PBE+D3(BJ) gives a sheet of TaS2 (two layers, turned 180°, S over S) a work function of 5.95 eV.
DFT-PBE predicts that InGaSb2 (P3m1, trigonal) has an enthalpy of formation of -0.11 eV per atom.
vdW-DF-cx gives Cs2MgCdBr6 (P-6m2, hexagonal) ((2,2) superlattice) a calculated electronic band gap of 3.35 eV.
DFT-PBE predicts that ZrTiMo2N4 (Pmm2, orthorhombic) ((1,1) superlattice) (remark: doubtful: it includes the strain energy of another functional's geometry) has an enthalpy of formation of -0.87 eV per atom.
DFT-PBEsol gives InAlO3 (Cm, monoclinic) a mass per unit volume of 5.540 g/cm3, an average nearest-neighbor distance ⟨dNN⟩ of 1.900 angstrom, a length of lattice vector a of 12.00 angstrom, a unit cell dimension b of 3.097 angstrom, a lattice parameter c of 6.396 angstrom and an angle between the a and c axes of the conventional cell of 106.8 °.
r²SCAN+rVV10 gives a free-standing 2D crystal of InGaSe2 (two monolayers stacked with a 180° twist, selenium above indium) (remark: doubtful) an EA of 4.61 eV.
DFT-r2SCAN gives CdHg2Zn3Se3S3 (Cm, monoclinic) ((2,2) superlattice) an average bond length from Se to its 4 closest atoms of 2.546 angstrom and an average bond length from S to its 4 closest atoms of 2.476 angstrom.
PBE+D3(BJ) predicts that a free-standing 2D crystal of InSe (bilayer, one layer rotated by 180°, Se directly above Se) has a binding energy per unit area between the two layers of 0.185 J/m².